monoclinic HfO2, Ca-for-Hf substitution (CaHf), total magnetic moment 1 μB for q = -1 and 0 μB for q = -2 | DD-r²SCAN (remark: one charge is never the lowest (negative U)) | ΔQ (-1/-2) 3.17 amu^½ Å | max. atomic displacement, -1/-2 0.17 angstrom
4H-SiC, W-for-Si substitution (WSi), k configuration on the Si sublattice, M(q = +2) = 0 μ_B, M(q = +1) = 1 μ_B | HISS | ΔQ (+2/+1) 0.71 amu^½ Å | max. atomic displacement, +2/+1 0.05 angstrom
diamond cubic Si, Cr on a lattice site (CrSi), total magnetic moment 2 μB for q = 0 and 3 μB for q = -1 | DD-r²SCAN (remark: may be a broken-symmetry spin state) | ΔQ (0/-1) 2.26 amu^½ Å | max. atomic displacement, 0/-1 0.18 angstrom
wurtzite GaN, Mn-for-Ga substitution (MnGa), total magnetic moment 3 μB for q = +1 and 4 μB for q = 0 | HSE06 | ΔQ (+1/0) 1.33 amu^½ Å | max. atomic displacement, +1/0 0.13 angstrom
wurtzite AlN (P63mc), C on N's site, net spin 1 μB at charge +4 and 0 μB at charge +3 | HISS (remark: it has rearranged away from the named sites; one charge is never the lowest (negative U); an unsure charge correction) | ΔQ (+4/+3) 2.61 amu^½ Å | max. atomic displacement, +4/+3 0.39 angstrom
beta-Ga2O3, Pt-for-Ga substitution (PtGa), Ga site with 6 O ligands, mean bond length 2.00 Å, net spin moment 1 μB when the charge is 0 and 0 μB when it is -1 | DD-r²SCAN | ΔQ (0/-1) 2.92 amu^½ Å | max. atomic displacement, 0/-1 0.45 angstrom
alpha-quartz SiO2, Te-for-O substitution (TeO), total spin moment of 2 μB in the +2 charge state and 1 μB in the +1 charge state, with a metastable structure in the +1 charge state | DD-r²SCAN | ΔQ (+2/+1) 3.32 amu^½ Å | max. atomic displacement, +2/+1 0.21 angstrom
beta-Si3N4, C interstitial (C_i), total spin moment of 1 μB in the +1 charge state and 2 μB in the 0 charge state, with a metastable structure in the +1 charge state | DD-r²SCAN | ΔQ (+1/0) 8.56 amu^½ Å | max. atomic displacement, +1/0 1.99 angstrom
monoclinic ZrO2 (P21/c), Li-for-Zr substitution (LiZr), total magnetic moment 1 μB for q = 0 and 0 μB for q = -1 | HSE06 | ΔQ (0/-1) 2.99 amu^½ Å | max. atomic displacement, 0/-1 0.30 angstrom
diamond (C), vacancy (VC), total magnetic moment 3 μB for q = -1 and 2 μB for q = -2 | HSE06 | ΔQ (-1/-2) 0.35 amu^½ Å | max. atomic displacement, -1/-2 0.03 angstrom
InGaZnO4 (P2/m), Ga on Zn's site next to a vacancy of O, with its cations ordered, on the O site with 3 In + 1 Zn neighbours at a mean 2.12 Å, net spin 0 μB at charge +3 and 1 μB at charge +2 | DD-r²SCAN (remark: one charge is never the lowest (negative U); the pair isn't bound at some charges) | ΔQ (+3/+2) 3.68 amu^½ Å | max. atomic displacement, +3/+2 0.18 angstrom
diamond-cubic Ge, H interstitial (H_i), total magnetic moment 0 μB for q = +1 and 1 μB for q = 0 | DD-r²SCAN (remark: one charge is never the lowest (negative U); depends on the cell's size) | ΔQ (+1/0) 0.73 amu^½ Å | max. atomic displacement, +1/0 0.02 angstrom